First-principles data

crystal & space group & theory & net magnetic moment μ [μB/atom] \\
\hline
orthorhombic Pt2Ge3 & Pnma, orthorhombic & OFR2 & 0.00 \\
cubic Pa15SnN16 & Im-3m, cubic & GGA-PBEsol & 0.00 \\
Ni2MnTe3 & Pmmn & r²SCAN+rVV10 & 0.00 \\
orthorhombic Bi2S3 (bismuth sulfide) & Pnma, orthorhombic & HSE06+D3 & 0.00 \\